{"formula": "CuGaCl4", "sg": "P-43n", "xc": "r2SCAN", "electronic permittivity by r2SCAN": 2.57}